Simulation summary

Compound  System  Method  Remark  Result
amorphous multicomponent oxide with In, Ga and Zn cations in a mole ratio of 1:1:2  O atom (of a hydroxyl; neighbours Zn at 1.97 Å (which has 4 O), Zn at 2.00 Å (4 O), Zn at 2.38 Å (4 O); H at 0.982 Å; 0.98 Å from the defect) at interstitial H (charge +1; as a hydroxyl; nearest metals Zn at 2.3 Å, Zn at 2.4 Å, Ga at 2.8 Å, Zn at 3.1 Å and Ga at 3.2 Å), 1 eV line broadening, absolute energy scale set by the measured peak of ZnO  r²SCAN with a full core hole  such values missed their lab check; a learned potential made the glass  O K-edge absorption threshold (taken at a cross-section of 0.25 Mb) 533.28 eV; intensity-weighted mean energy of the O K-edge absorption (528–548 eV) 539.55 eV; O K-edge XANES peak energy (peak 1 of 2) 537.1 eV; O K-edge absorption peak energy (2nd of 2 peaks) 541.2 eV
amorphous Ga-Zn oxide (Ga:Zn = 1:1)  O atom (bonded to 2 Ga and 2 Zn; 3.21 Å from the defect) at an O vacancy (charge 0; the missing O was bonded to 1 Ga and 3 Zn; nearest metals Zn at 1.6 Å, Zn at 1.6 Å, Zn at 1.9 Å, Ga at 2.2 Å and Ga at 3.2 Å)  r2SCAN  such values missed their lab check; a learned potential made the glass  ¹⁷O C_Q 1.43 MHz; quadrupolar asymmetry 0.61